Computed values

When the gas-phase reaction [GaFCl2]2 → 2 GaFCl2 is calculated with ωB97M-V//PBE0-D3(BJ), the dissociation enthalpy at 298 K is 159.3 kJ/mol, the Gibbs energy of reaction at 298 K and 1 bar is 102 kJ/mol, the Gibbs energy of reaction at 500 K and 1 bar is 61 kJ/mol and the Gibbs energy of reaction at 700 K and 1 bar is 20 kJ/mol.